When NbSnS2Se2 [P-6m2] (pressurized to 2 GPa) is calculated with HSE06+D3(BJ), the theoretical VBM–CBM gap is 0.00 eV.